DD-r2SCANH with spin-orbit coupling run on tetragonal Zr₃SiO₈ in I4̄2m finished: excess of the smallest direct bandgap over the fundamental bandgap at the DD-r2SCANH level = 0.19 eV
DD-r2SCANH with spin-orbit coupling run on monoclinic SnCaCs₂O₄ in P2₁/m finished: excess of the smallest direct bandgap over the fundamental bandgap at the DD-r2SCANH level = 0.04 eV
DD-r2SCANH with spin-orbit coupling run on chalcopyrite AlAgSe₂ in I4̄2d finished: excess of the smallest direct bandgap over the fundamental bandgap at the DD-r2SCANH level = 0.00 eV
DD-r2SCANH with spin-orbit coupling run on rhombohedral CsBe₂BO₃F₂ in R32 finished: excess of the smallest direct bandgap over the fundamental bandgap at the DD-r2SCANH level = 0.02 eV
DD-r2SCANH with spin-orbit coupling run on monoclinic CuC₄N₃ in Cc finished: excess of the smallest direct bandgap over the fundamental bandgap at the DD-r2SCANH level = 0.07 eV
DD-r2SCANH with spin-orbit coupling run on orthorhombic AuRbSe in Cmcm finished: excess of the smallest direct bandgap over the fundamental bandgap at the DD-r2SCANH level = 0.33 eV
DD-r2SCANH with spin-orbit coupling run on tetragonal PbCs₂F₄ in I4/mmm finished: excess of the smallest direct bandgap over the fundamental bandgap at the DD-r2SCANH level = 0.00 eV
DD-r2SCANH with spin-orbit coupling run on monoclinic MgFr₂H₄ in C2/m finished: excess of the smallest direct bandgap over the fundamental bandgap at the DD-r2SCANH level = 0.01 eV
DD-r2SCANH with spin-orbit coupling run on cubic ReLuSrH₆ in F4̄3m finished: excess of the smallest direct bandgap over the fundamental bandgap at the DD-r2SCANH level = 0.00 eV
DD-r2SCANH with spin-orbit coupling run on tetragonal SnSrN₂ in I4̄2d finished: excess of the smallest direct bandgap over the fundamental bandgap at the DD-r2SCANH level = 0.00 eV
DD-r2SCANH with spin-orbit coupling run on tetragonal MoCuCsSe₄ in I4̄ finished: excess of the smallest direct bandgap over the fundamental bandgap at the DD-r2SCANH level = 0.33 eV
DD-r2SCANH with spin-orbit coupling run on orthorhombic BiLiO₂ in Ibam finished: excess of the smallest direct bandgap over the fundamental bandgap at the DD-r2SCANH level = 0.00 eV
DD-r2SCANH with spin-orbit coupling run on monoclinic Tl₂OHCl in P2₁/m finished: excess of the smallest direct bandgap over the fundamental bandgap at the DD-r2SCANH level = 0.26 eV
DD-r2SCANH with spin-orbit coupling run on monoclinic W₂BiRbO₈ in C2/c finished: excess of the smallest direct bandgap over the fundamental bandgap at the DD-r2SCANH level = 0.15 eV
DD-r2SCANH run on ε-VO₅P in Cc finished: excess of the smallest direct bandgap over the fundamental bandgap at the DD-r2SCANH level = 0.05 eV
DD-r2SCANH with spin-orbit coupling run on Na2PdH4 in I4/mmm finished: excess of the smallest direct bandgap over the fundamental bandgap at the DD-r2SCANH level = 0.07 eV